* hydroxylated m-ZrO₂(1̄11) slab with 4.5 bridge-bonded OH per nm² of surface, C atom (bonded to 2 H, C and Ru) of intact adsorbed RuCpEt(CO)2, surface concentration Γ = 0.75 nm⁻²: r2SCAN ΔSCF on r2SCAN+rVV10 geometries (remark: not checked against measurements) core-level C 1s binding-energy shift (relative to C bonded to 2 H, C and Ru in gaseous RuCpEt(CO)2) -0.13 eV, initial-state part of the C 1s shift (relative to C bonded to 2 H, C and Ru in gaseous RuCpEt(CO)2) 0.72 eV, final-state (screening) part of the C 1s shift (relative to C bonded to 2 H, C and Ru in gaseous RuCpEt(CO)2) -0.85 eV
* (101)-oriented α-cristobalite SiO₂ with a single-silanol surface concentration of 4.9 × 10¹⁴ cm⁻², C atom (in C12H15Hf; bonded to 3 H and C; one of 2 alike) of the adsorbed product of the step O-Hf(MeCp)2(OMe)* → O-HfH(MeCp)2* + H2C=O (earlier: Hf(MeCp)2Me(OMe) binds at O-H and loses Me as CH4), surface concentration Γ = 0.61 nm⁻²: HSE06 ΔSCF on r2SCAN+rVV10 geometries (remark: not checked against measurements; the product may have lower forms) core-level C 1s binding-energy shift (relative to C bonded to 3 H and C in gaseous Hf(MeCp)2Me(OMe)) 0.15 eV
* Si(100)-(2×1):F with F–Si–Si–F dimers, C atom (bonded to 3 H and N; C-N 1.45 Å; one of 6 alike) of intact adsorbed Sn(NMe2)4, surface concentration Γ = 0.85 nm⁻²: r2SCAN ΔSCF on r2SCAN+rVV10 geometries (remark: not checked against measurements; at best metastable, as a reacted form is lower) ΔEB(C 1s) vs. gas-phase Sn[N(CH3)2]4 (C bonded to 3 H and N) 0.92 eV, initial-state shift ΔE_init(C 1s) relative to C bonded to 3 H and N in a free Sn(NMe2)4 molecule 1.85 eV, ΔEFS, final-state part of the C 1s CLS referenced to C bound to 3 H and N in gaseous Sn(N(CH3)2)4 -0.93 eV
* hydroxylated monoclinic (1̄11) HfO₂ with surface densities of 2.3 × 10¹⁴ cm⁻² terminal OH, 2.3 × 10¹⁴ cm⁻² bridging OH and 2.3 × 10¹⁴ cm⁻² H₂O, C atom (bonded to O and Mo; one of 6 alike) of intact adsorbed Mo(CO)6, surface concentration Γ = 0.76 nm⁻²: PBEsol ΔSCF on r2SCAN+rVV10 geometries (remark: not checked against measurements; less sure, as electrons probably drifted into a level that the hole pulls down) core-level C 1s binding-energy shift relative to C bonded to O and Mo in gaseous hexacarbonylmolybdenum -0.53 eV
* ruthenium (0001) bearing a complete H adlayer in the fcc positions, C atom (in a molecule with no bond to the surface; bonded to 2 H, C and Ga; one of 3 alike) of intact adsorbed GaEt3, surface concentration Γ = 0.99 nm⁻²: PBEsol ΔSCF on r2SCAN+rVV10 geometries (remark: not checked against measurements) core-level C 1s binding-energy shift (relative to C bonded to 2 H, C and Ga in gaseous GaEt3, after adding the adsorbate-free surface's work function) -1.41 eV
* bare Ta(110), C atom (in C6H14NSi; bonded to H, N and 2 C; one of 2 alike) of reacted SiH3(NiPr2) (split into C6H14NSi (on Ta) and 3 × H (on Ta)), coverage 0.81 per nm²: PBEsol ΔSCF on r2SCAN+rVV10 geometries (remark: not checked against measurements; other products may be lower; a charge-transfer final state, so the main line may lie higher) core-level C 1s binding-energy shift (relative to C bonded to H, N and 2 C in gaseous SiH3(NiPr2), after adding the adsorbate-free surface's work function) -1.14 eV
* Mo(110), with half a layer of O in threefold hollows (2×1), C atom (bonded to H, N and 2 C; one of 2 alike) of intact adsorbed SiH3(NiPr2), coverage 0.89 per nm²: r2SCAN ΔSCF on r2SCAN+rVV10 geometries (remark: not checked against measurements; at best metastable, as a reacted form is lower; the hole is probably overscreened in this small cell) core-level C 1s binding-energy shift (relative to C bonded to H, N and 2 C in gaseous SiH3(NiPr2), after adding the adsorbate-free surface's work function) -0.24 eV
* bare Pd(111), C atom (in C5MoO5; bonded to O and Mo) of reacted Mo(CO)6 (split into C5MoO5 (on Pd) and CO (on Pd)), coverage 0.95 per nm²: PBEsol ΔSCF on r2SCAN+rVV10 geometries (remark: not checked against measurements; other products may be lower; a charge-transfer final state, so the main line may lie higher) C 1s core-level shift (work function of the adsorbate-free surface added) with respect to C bound to O and Mo in gaseous molybdenum hexacarbonyl -2.40 eV
* clean Rh(111), C atom (bonded to 3 H and C) of intact adsorbed Pt(MeCp)Me3, surface concentration Γ = 1.01 nm⁻²: r2SCAN ΔSCF on r2SCAN+rVV10 geometries (remark: not checked against measurements; partly dissociated, with a bond stretched by over 18%) core-level C 1s binding-energy shift (relative to C bonded to 3 H and C in gaseous Pt(MeCp)Me3, after adding the adsorbate-free surface's work function) -1.65 eV, initial-state part of the C 1s shift (relative to C bonded to 3 H and C in gaseous Pt(MeCp)Me3, after adding the adsorbate-free surface's work function) 0.63 eV, final-state (screening) part of the C 1s shift (relative to C bonded to 3 H and C in gaseous Pt(MeCp)Me3, after adding the adsorbate-free surface's work function) -2.28 eV
* hydroxylated anatase TiO2(001), with 4.7 terminal OH per nm², C atom (bonded to H, O and C, and to O of the surface) of intact adsorbed butanal, coverage 0.78 per nm²: HSE06 ΔSCF on r2SCAN+rVV10 geometries (remark: not checked against measurements; the real surface's full reconstruction is left out; at best metastable, as a reacted form is lower; a bond of the surface opens) core-level C 1s binding-energy shift (relative to C bonded to H, O and C in gaseous butanal) 0.09 eV
* amorphous Al2O3 with 7.2 OH per nm², C atom (bonded to 3 H and N; one of 4 alike) of intact adsorbed Hf(NEtMe)4, coverage 0.45 per nm²: PBEsol ΔSCF on r2SCAN+rVV10 geometries (remark: not checked against measurements; one small patch, and a learned potential made the glass; the surface is metastable, as it has a lower form; at best metastable, as a reacted form is lower) C 1s core-level shift (CLS) vs. C bonded to 3 H and N in gas-phase TEMAH, averaged over 4 such atoms -0.22 eV
* bare NiSi(010), in the setting Pnma, whose b is the shortest axis, C atom (bonded to 3 H and C; one of 4 alike) of intact adsorbed Hf(NEtMe)4, coverage 0.44 per nm²: RPBE ΔSCF on r2SCAN+rVV10 geometries (remark: not checked against measurements; the thin slab distorts; the surface is metastable, as it has a lower form; a charge-transfer final state, so the main line may lie higher) core-level C 1s binding-energy shift (relative to C bonded to 3 H and C in gaseous Hf(NEtMe)4, after adding the adsorbate-free surface's work function) 0.45 eV
* SiO₂ on 4H-SiC(0001) and (000-1), C atom (bonded to 4 Si at 1.90 to 2.03 Å; 1.2 Å from the defect's centre; 0.5 Å into the 4H-SiC from the interface at the C face (000-1) of 4H-SiC) at an O vacancy (charge 0; 0.7 Å into the amorphous SiO2 from the interface at the C face (000-1) of 4H-SiC) in a stack: HSE06 ΔSCF (remark: atoms' shifts narrowly missed their lab check; one small model of the interface) C 1s binding energy shift with respect to the average in the interior of defect-free 4H-SiC 0.66 eV
* clean MgO(100) surface, C atom (bonded to 3 H and N; one of 8 alike) of intact adsorbed Zr(NMe2)4, surface concentration Γ = 0.71 nm⁻²: r2SCAN ΔSCF on r2SCAN+rVV10 geometries (remark: not checked against measurements) ΔEB(C 1s) referenced to the mean of 8 C atoms bonded to 3 H and N in gas-phase TDMAZ -0.83 eV, initial-state part of the C 1s shift (relative to C bonded to 3 H and N in gaseous Zr(NMe2)4, a mean over 8 such atoms) 0.07 eV, screening contribution to the C 1s CLS vs. C bonded to 3 H and N in gas-phase tetrakis(dimethylamido)zirconium, mean of 8 such atoms -0.90 eV
* clean GaAs(110) surface, C atom (bonded to 3 H and C; one of 2 alike) of intact adsorbed AlMe2(OiPr), surface concentration Γ = 0.74 nm⁻²: r2SCAN ΔSCF on r2SCAN+rVV10 geometries (remark: not checked against measurements) C 1s binding energy shift relative to C bonded to 3 H and C in gas-phase AlMe2(OiPr) -0.71 eV, initial-state part of the C 1s shift (relative to C bonded to 3 H and C in gaseous AlMe2(OiPr)) 0.74 eV, final-state effect on the C 1s binding-energy shift with respect to C bonded to 3 H and C in gaseous dimethylaluminum isopropoxide -1.45 eV
* hydroxylated h-La₂O₃(0001) with 10.0 OH nm⁻², C atom (in C6H18N3Ti; bonded to 3 H and N; one of 6 alike) of the adsorbed product of the step O-H* + Ti(NMe2)4 → O-Ti(NMe2)3* + HNMe2, surface concentration Γ = 0.83 nm⁻²: PBEsol ΔSCF on r2SCAN+rVV10 geometries (remark: not checked against measurements; one of several forms of this termination; the surface is metastable, as it has a lower form; the product may have lower forms; a little less sure, as it converged slowly) core-level C 1s binding-energy shift relative to C bonded to 3 H and N in gaseous Ti(NMe2)4, a mean over 8 such atoms -1.58 eV
* Ge(100)-(2×1), with one OH and one H on each dimer, and every OH on the same side of the row, C atom (in C2H5Zn; bonded to 3 H and C) of the adsorbed product of the step O-H* + ZnEt2 → O-ZnEt* + C2H6, coverage 0.78 per nm²: HSE06 ΔSCF on r2SCAN+rVV10 geometries (remark: not checked against measurements; the product may have lower forms) C 1s XPS binding-energy shift relative to C bonded to 3 H and C in gaseous diethylzinc (DEZ) -0.97 eV
* clean Co(0001), C atom (in C2H6Al; bonded to 3 H and Al; C-Al 1.95 Å) of the adsorbed product of the step AlHMe2 → AlMe2* + H*, surface concentration Γ = 1.19 nm⁻²: RPBE ΔSCF on r2SCAN+rVV10 geometries (remark: not checked against measurements; the product may have lower forms) core-level C 1s binding-energy shift (relative to C bonded to 3 H and Al in gaseous AlHMe2, after adding the adsorbate-free surface's work function) -1.57 eV
* bare GaN(10-10), C atom (in C2H5Al; bonded to 2 H, C and Al) of reacted AlEt3 (split into C2H5Al (on Ga and N) and 2 × C2H5 (on Ga)), coverage 1.01 per nm²: PBEsol ΔSCF on r2SCAN+rVV10 geometries (remark: not checked against measurements; other products may be lower) C 1s binding energy shift relative to C bonded to 2 H, C and Al in gas-phase triethylaluminum -0.11 eV
* clean Pt(111), C atom (in C9H15Pt; bonded to 2 H and C, and to Pt of the surface) of the adsorbed product of the step Pt(MeCp)Me3 → C9H15Pt* + H* (Pt(MeCp)Me3 dissociates at a C-H bond of the ring's methyl), surface concentration Γ = 0.94 nm⁻²: PBEsol ΔSCF on r2SCAN+rVV10 geometries (remark: not checked against measurements; the program warned about the relaxation's electronic state; the product may have lower forms) core-level C 1s binding-energy shift (relative to C bonded to H, 2 C and Pt in gaseous Pt(MeCp)Me3, C-C 1.43 Å, C-Pt 2.33 Å, after adding the adsorbate-free surface's work function) -0.36 eV
* Si₀.₅Ge₀.₅(100)-(2×1):Cl with one Cl per dimer atom, C atom (bonded to H and 2 C; one of 3 alike) of intact adsorbed pyridine, surface concentration Γ = 0.82 nm⁻²: HSE06 ΔSCF on r2SCAN+rVV10 geometries (remark: not checked against measurements; one random arrangement of the alloy; a bond of the surface opens; less sure, as electrons probably drifted into a level that the hole pulls down) C 1s core-electron binding-energy shift relative to C bonded to H and 2 C in pyridine vapor, mean over 3 such atoms 0.58 eV
* bare Cu(110), C atom (in C3H9Si; bonded to 3 H and Si; one of 3 alike) of the adsorbed product of the step SiMe3(NMe2) → SiMe3* + NMe2*, coverage 0.93 per nm²: PBEsol ΔSCF on r2SCAN+rVV10 geometries (remark: not checked against measurements; the product may have lower forms) core-level C 1s binding-energy shift (relative to C bonded to 3 H and Si in gaseous SiMe3(NMe2), after adding the adsorbate-free surface's work function) -1.44 eV
* clean W(110), C atom (bonded to H, 2 C and Zr, and to W of the surface; one of 2 alike) of intact adsorbed ZrCp(NMe2)3, surface concentration Γ = 0.88 nm⁻²: RPBE ΔSCF on r2SCAN+rVV10 geometries (remark: not checked against measurements; partly dissociated, with a bond stretched by over 18%) core-level C 1s binding-energy shift (relative to C bonded to H, 2 C and Zr in gaseous ZrCp(NMe2)3, after adding the adsorbate-free surface's work function) -0.84 eV
* hydroxylated β-Ga2O3(010), with 5.8 terminal OH and 5.8 bridging OH per nm², C atom (bonded to H and 2 O) of intact adsorbed HCOOH, coverage 0.73 per nm²: PBEsol ΔSCF on r2SCAN+rVV10 geometries (remark: not checked against measurements; partly dissociated, with a bond stretched by over 18%; at best metastable, as a reacted form is lower; less sure, as electrons probably drifted into a level that the hole pulls down) ΔBE(C 1s) vs. C bonded to H and 2 O in HCOOH(g) -1.49 eV